Calculated properties

With HSE06 band edges on the r2SCAN+rVV10 line-up, we obtain for a shorted capacitor of wurtzite Al0.67Sc0.33N (0001) between Mo(110) electrodes (8 cation planes thick, ordered alloy with zigzag chains of the rarer cation, bcc Mo strained to fit the film, single domain, with In in place of all the outermost cations at its top interface, polarized toward the top interface) (remark: this method missed its lab check; an interface reacted) an electron SBH at the interface on the tail side of the polarization vector of 1.22 eV, an electron injection barrier at the electrode to which the polarization points of 1.45 eV, an E_F − E_V at the interface that the polarisation points away from of 2.94 eV and a hole barrier height for polarization directed toward the interface of 2.71 eV. Calculations on the short-circuited TaC(111)/Pca2_1-HfO2(001)/TaC(111) heterostructure with each electrode terminated by its C plane (8 cation planes thick, rock-salt TaC strained to fit the film, single domain, polarization counted from cubic fluorite) with PBEsol with a finer k-mesh on r2SCAN+rVV10 geometries (remark: the same calculation in HSE06 missed its lab check; an electrode reconstructed; an interface reacted) yield an electron injection barrier at the electrode to which the polarization points of 3.12 eV and a hole barrier height for polarization directed toward the interface of 1.39 eV. Calculations on a shorted capacitor of wurtzite Ga0.67Sc0.33N (0001) between Ta(110) electrodes (8 cation planes thick, ordered alloy with zigzag chains of the rarer cation, bcc Ta strained to fit the film, single domain) with LDA on r2SCAN+rVV10 geometries (remark: the same calculation in HSE06 missed its lab check; the electrode is strained by up to 6.4%; an interface reacted; rough, as the potential in the film isn't linear) yield an electron SBH at the interface on the tail side of the polarization vector of 1.09 eV, an electron injection barrier at the electrode to which the polarization points of 0.97 eV, an E_F − E_V at the interface that the polarisation points away from of 1.95 eV and a hole barrier height for polarization directed toward the interface of 2.06 eV. With spin-polarized r2SCAN+rVV10 on geometries relaxed without spin, we obtain for a shorted capacitor of polar (Pca21) Hf0.5Zr0.5O2 (001) between Ti-ended TiN(111) electrodes (8 cation planes thick, ordered alloy, rock-salt TiN strained to fit the film, abrupt single-domain model, polarization counted from cubic fluorite, with 1/2 O added for each outermost cation at its top interface, polarized away from the top interface) (remark: the same calculation in HSE06 missed its lab check; the film became distorted at an interface) an electron SBH at the interface on the tail side of the polarization vector of 0.74 eV and an electron injection barrier at the electrode to which the polarization points of 0.37 eV. Calculations on a shorted capacitor of monoclinic (P21/c) HfO2 (001) between RuAl(110) electrodes (8 cation planes thick, clamped to the polar phase's lattice, twofold axis a along the polar phase's long axis, CsCl-type RuAl strained to fit the film, abrupt single-domain model) with TASK on r2SCAN+rVV10 geometries (remark: the same calculation in HSE06 missed its lab check) yield an interfacial E_C − E_F (top and bottom average) of 1.98 eV and a (Φ_p,top + Φ_p,bottom)/2 of 3.50 eV. With r2SCAN+rVV10, we obtain for a polar o-phase (Pca21) Hf0.5Zr0.5O2 (111) layer between two grounded Pt (111) contacts (6 cation planes thick, ordered alloy, fcc Pt strained to fit the film, abrupt single-domain model, polarization counted from cubic fluorite, with 1/2 O removed and 1/2 N added for each outermost cation at its top interface, polarized away from the top interface) (remark: the same calculation in HSE06 missed its lab check) an electron SBH at the interface on the tail side of the polarization vector of 2.06 eV, an electron injection barrier at the electrode to which the polarization points of 2.31 eV, an E_F − E_V at the interface that the polarisation points away from of 2.54 eV and a hole barrier height for polarization directed toward the interface of 2.29 eV. Calculations on a shorted capacitor of tetragonal (P4mm) BaTiO3 (001) on SrO-ended SrRuO3(001) and under Ir(001) (17 cation planes thick, ending in TiO2, cubic perovskite SrRuO3 and fcc Ir strained to fit the film, abrupt single-domain model, polarized away from the top interface, reached by spontaneous reversal from the opposite polarity) with PBEsol with a finer k-mesh on r2SCAN+rVV10 geometries (remark: the same calculation in HSE06 missed its lab check; sensitive to spin; a band edge is near the Fermi level in r2SCAN+rVV10, so carriers may spill into the film) yield an electron SBH at the interface on the tail side of the polarization vector of 0.28 eV, an electron injection barrier at the electrode to which the polarization points of 0.03 eV, an E_F − E_V at the interface that the polarisation points away from of 1.54 eV and a hole barrier height for polarization directed toward the interface of 1.79 eV. Calculations on a short-circuited Ru(0001)/HfO2(111)/Ru(0001) capacitor with a polar Pca2_1 film (6 cation planes thick, hcp Ru strained to fit the film, abrupt single-domain model, polarization counted from cubic fluorite, with 1/2 O removed and 1/2 F added for each outermost cation at its top interface, polarized away from the top interface) with RPBE on r2SCAN+rVV10 geometries (remark: the same calculation in HSE06 missed its lab check) yield an electron SBH at the interface on the tail side of the polarization vector of 1.72 eV, an electron injection barrier at the electrode to which the polarization points of 2.17 eV, an E_F − E_V at the interface that the polarisation points away from of 2.83 eV and a hole barrier height for polarization directed toward the interface of 2.38 eV. With PBEsol with a finer k-mesh on r2SCAN+rVV10 geometries, we obtain for a shorted capacitor of tetragonal (P42/nmc) HfO2 (100) between Ir(110) electrodes (8 cation planes thick, clamped to the polar phase's lattice, pseudocubic indices, fourfold axis in the plane along the polar phase's long axis, fcc Ir strained to fit the film, abrupt single-domain model) (remark: the same calculation in HSE06 missed its lab check) an interfacial E_C − E_F (top and bottom average) of 1.89 eV and a (Φ_p,top + Φ_p,bottom)/2 of 2.59 eV. With PBEsol on r2SCAN+rVV10 geometries, we obtain for a RuAl(110)/Pca2_1-Hf0.5Zr0.5O2(001)/RuAl(110) heterostructure under short-circuit boundary conditions (8 cation planes thick, ordered alloy, CsCl-type RuAl strained to fit the film, abrupt single-domain model, polarization counted from cubic fluorite, with 1/2 O removed for each outermost cation at its top interface, polarized away from the top interface) (remark: the same calculation in HSE06 missed its lab check) an electron SBH at the interface on the tail side of the polarization vector of 1.18 eV, an electron injection barrier at the electrode to which the polarization points of 1.54 eV, an E_F − E_V at the interface that the polarisation points away from of 2.87 eV and a hole barrier height for polarization directed toward the interface of 2.51 eV. With r2SCAN+rVV10, we obtain for a polar tetragonal (P4mm) BaTiO3(001) slab between the (001) faces of two short-circuited platinum electrodes (17 cation planes thick, ending in BaO, fcc Pt strained to fit the film, abrupt single-domain model, with Sr in place of all the outermost cations at its top interface, polarized toward the top interface) (remark: the same calculation in HSE06 missed its lab check) an electron SBH at the interface on the tail side of the polarization vector of 0.68 eV, an electron injection barrier at the electrode to which the polarization points of 0.57 eV, an E_F − E_V at the interface that the polarisation points away from of 1.55 eV and a hole barrier height for polarization directed toward the interface of 1.66 eV. With r2SCAN+rVV10, we obtain for a shorted capacitor of polar (Pca21) ZrO2 (001) on Ti-ended TiN(111) and under Mo(110) (8 cation planes thick, rock-salt TiN and bcc Mo strained to fit the film, abrupt single-domain model, polarization counted from cubic fluorite, polarized toward the top interface) (remark: the same calculation in HSE06 missed its lab check) an electron SBH at the interface on the tail side of the polarization vector of 0.88 eV, an electron injection barrier at the electrode to which the polarization points of 1.51 eV, an E_F − E_V at the interface that the polarisation points away from of 3.54 eV and a hole barrier height for polarization directed toward the interface of 2.91 eV. Calculations on a wurtzite-phase ZnO(0001) film with top and bottom NiAl(110) electrodes shorted together (8 cation planes thick, CsCl-type NiAl strained to fit the film, abrupt single-domain model) with RPBE on r2SCAN+rVV10 geometries (remark: the same calculation in HSE06 missed its lab check; carriers spilled into the film in r2SCAN+rVV10, so barriers and fields reflect a pinned band edge, not the interface) yield an electron SBH at the interface on the tail side of the polarization vector of -1.04 eV, an electron injection barrier at the electrode to which the polarization points of -0.06 eV, an E_F − E_V at the interface that the polarisation points away from of 1.95 eV and a hole barrier height for polarization directed toward the interface of 0.97 eV. With PBEsol on r2SCAN+rVV10 geometries, we obtain for a short-circuited Ag(111)/Hf0.5Zr0.5O2(001)/Ag(111) capacitor with a polar Pca2_1 film (8 cation planes thick, ordered alloy, fcc Ag strained to fit the film, abrupt single-domain model, polarization counted from cubic fluorite) (remark: the same calculation in HSE06 missed its lab check) an electron injection barrier at the electrode to which the polarization points of 2.03 eV and a hole barrier height for polarization directed toward the interface of 2.01 eV. Calculations on a shorted capacitor of polar (Pca21) Hf0.5Zr0.5O2 (001) between W(110) electrodes (8 cation planes thick, ordered alloy, bcc W strained to fit the film, abrupt single-domain model, polarization counted from cubic fluorite, with Hf in place of all the outermost cations at its top interface, polarized away from the top interface) with LDA on r2SCAN+rVV10 geometries (remark: the same calculation in HSE06 missed its lab check) yield an electron SBH at the interface on the tail side of the polarization vector of 1.18 eV, an electron injection barrier at the electrode to which the polarization points of 1.70 eV, an E_F − E_V at the interface that the polarisation points away from of 2.82 eV and a hole barrier height for polarization directed toward the interface of 2.30 eV. Calculations on a shorted capacitor of wurtzite Al0.67Sc0.33N (0001) on Mo(110) and under Ti-ended TiN(111) (8 cation planes thick, ordered alloy with zigzag chains of the rarer cation, bcc Mo and rock-salt TiN strained to fit the film, abrupt single-domain model, polarized away from the top interface) with r2SCAN+rVV10 (remark: the same calculation in HSE06 missed its lab check; the top electrode is strained by up to 5.6%) yield an electron SBH at the interface on the tail side of the polarization vector of 0.68 eV, an electron injection barrier at the electrode to which the polarization points of 1.45 eV, an E_F − E_V at the interface that the polarisation points away from of 2.68 eV and a hole barrier height for polarization directed toward the interface of 1.91 eV. Calculations on a short-circuited Mo(110)/ZrO2(001)/Mo(110) capacitor with a polar Pca2_1 film (10 cation planes thick, bcc Mo strained to fit the film, abrupt single-domain model, polarization counted from cubic fluorite) with PBEsol with a finer k-mesh on r2SCAN+rVV10 geometries (remark: the same calculation in HSE06 missed its lab check) yield an electron SBH at the interface on the tail side of the polarization vector of 1.20 eV, an electron injection barrier at the electrode to which the polarization points of 1.19 eV, an E_F − E_V at the interface that the polarisation points away from of 2.64 eV and a hole barrier height for polarization directed toward the interface of 2.65 eV. Calculations on the short-circuited VN(111)/Pca2_1-ZrO2(001)/VN(111) heterostructure with each electrode terminated by its V plane (8 cation planes thick, rock-salt VN strained to fit the film, abrupt single-domain model, polarization counted from cubic fluorite) with PBEsol with a finer k-mesh on r2SCAN+rVV10 geometries (remark: the same calculation in HSE06 missed its lab check; the electrode is strained by up to 5.0%) yield an electron injection barrier at the electrode to which the polarization points of 1.30 eV. Calculations on a NiAl(110)/Pca2_1-ZrO2(001)/NiAl(110) heterostructure under short-circuit boundary conditions (8 cation planes thick, CsCl-type NiAl strained to fit the film, abrupt single-domain model, polarization counted from cubic fluorite) with r2SCAN+rVV10 (remark: the same calculation in HSE06 missed its lab check; the electrode is strained by up to 7.8%; an electrode reconstructed) yield an electron injection barrier at the electrode to which the polarization points of 1.18 eV. With HSE06 band edges on the r2SCAN+rVV10 line-up, we obtain for a shorted capacitor of polar (Pca21) ZrO2 (001) between Ti-ended TiN(111) electrodes (8 cation planes thick, rock-salt TiN strained to fit the film, abrupt single-domain model, polarization counted from cubic fluorite, with 1/2 H added for each outermost cation at its top interface, polarized toward the top interface) (remark: this method missed its lab check) an electron SBH at the interface on the tail side of the polarization vector of 1.32 eV, an electron injection barrier at the electrode to which the polarization points of 1.06 eV, an E_F − E_V at the interface that the polarisation points away from of 4.23 eV and a hole barrier height for polarization directed toward the interface of 4.49 eV. With r2SCAN+rVV10, we obtain for the short-circuited TaN(111)/Pca2_1-Hf0.5Zr0.5O2(001)/TaN(111) heterostructure with each electrode terminated by its Ta plane (10 cation planes thick, ordered alloy, rock-salt TaN strained to fit the film, abrupt single-domain model, polarization counted from cubic fluorite) (remark: the same calculation in HSE06 missed its lab check; an electrode reconstructed) an electron SBH at the interface on the tail side of the polarization vector of 1.04 eV, an electron injection barrier at the electrode to which the polarization points of 1.83 eV, an E_F − E_V at the interface that the polarisation points away from of 3.58 eV and a hole barrier height for polarization directed toward the interface of 2.79 eV. Calculations on the short-circuited ZrN(111)/wz-Ga0.67Sc0.33N(0001)/ZrN(111) heterostructure with each electrode terminated by its Zr plane (8 cation planes thick, ordered alloy with zigzag chains of the rarer cation, rock-salt ZrN strained to fit the film, single domain) with HSE06 band edges on the r2SCAN+rVV10 line-up (remark: this method missed its lab check; an interface reacted; carriers spilled into the film in r2SCAN+rVV10, so barriers and fields reflect a pinned band edge, not the interface) yield an electron SBH at the interface on the tail side of the polarization vector of 0.28 eV, an electron injection barrier at the electrode to which the polarization points of 1.66 eV, an E_F − E_V at the interface that the polarisation points away from of 4.02 eV and a hole barrier height for polarization directed toward the interface of 2.63 eV. Calculations on a short-circuited Re(0001)/HfO2(111)/Re(0001) capacitor with a polar Pca2_1 film (6 cation planes thick, hcp Re strained to fit the film, abrupt single-domain model, polarization counted from cubic fluorite) with HSE06 band edges on the r2SCAN+rVV10 line-up (remark: this method missed its lab check) yield an electron SBH at the interface on the tail side of the polarization vector of 2.34 eV, an electron injection barrier at the electrode to which the polarization points of 2.54 eV, an E_F − E_V at the interface that the polarisation points away from of 3.77 eV and a hole barrier height for polarization directed toward the interface of 3.57 eV. Calculations on the short-circuited ZrN(111)/Pca2_1-Hf0.5Zr0.5O2(001)/ZrN(111) heterostructure with each electrode terminated by its N plane (8 cation planes thick, ordered alloy, rock-salt ZrN strained to fit the film, abrupt single-domain model, polarization counted from cubic fluorite) with PBEsol on r2SCAN+rVV10 geometries (remark: the same calculation in HSE06 missed its lab check; the electrode is strained by up to 6.7%; an electrode reconstructed) yield an electron SBH at the interface on the tail side of the polarization vector of 0.60 eV, an electron injection barrier at the electrode to which the polarization points of 1.07 eV, an E_F − E_V at the interface that the polarisation points away from of 3.47 eV and a hole barrier height for polarization directed toward the interface of 3.00 eV. With LDA on r2SCAN+rVV10 geometries, we obtain for a shorted capacitor of wurtzite Al0.67Sc0.33N (0001) between Ru(0001) electrodes (8 cation planes thick, ordered alloy with zigzag chains of the rarer cation, hcp Ru strained to fit the film, abrupt single-domain model, with 1 N added for each outermost cation at its top interface, polarized away from the top interface) (remark: the same calculation in HSE06 missed its lab check) an electron SBH at the interface on the tail side of the polarization vector of 2.03 eV, an electron injection barrier at the electrode to which the polarization points of 1.25 eV, an E_F − E_V at the interface that the polarisation points away from of 0.53 eV and a hole barrier height for polarization directed toward the interface of 1.31 eV. Calculations on a short-circuited Ru(0001)/ZrO2(111)/Ru(0001) capacitor with a polar Pca2_1 film (6 cation planes thick, hcp Ru strained to fit the film, abrupt single-domain model, polarization counted from cubic fluorite, with 1/2 O removed and 1/2 F added for each outermost cation at its top interface, polarized toward the top interface) with TASK on r2SCAN+rVV10 geometries (remark: the same calculation in HSE06 missed its lab check) yield an electron SBH at the interface on the tail side of the polarization vector of 1.92 eV, an electron injection barrier at the electrode to which the polarization points of 2.08 eV, an E_F − E_V at the interface that the polarisation points away from of 3.14 eV and a hole barrier height for polarization directed toward the interface of 2.98 eV. With LDA on r2SCAN+rVV10 geometries, we obtain for a shorted capacitor of polar (Pca21) Hf0.5Zr0.5O2 (001) on Ti-ended TiN(111) and under Pd(111) (8 cation planes thick, ordered alloy, rock-salt TiN and fcc Pd strained to fit the film, abrupt single-domain model, polarization counted from cubic fluorite, polarized away from the top interface) (remark: the same calculation in HSE06 missed its lab check; the top electrode is strained by up to 5.4%; the film became distorted at an interface) an electron SBH at the interface on the tail side of the polarization vector of 1.82 eV, an electron injection barrier at the electrode to which the polarization points of 0.30 eV, an E_F − E_V at the interface that the polarisation points away from of 2.11 eV and a hole barrier height for polarization directed toward the interface of 3.62 eV.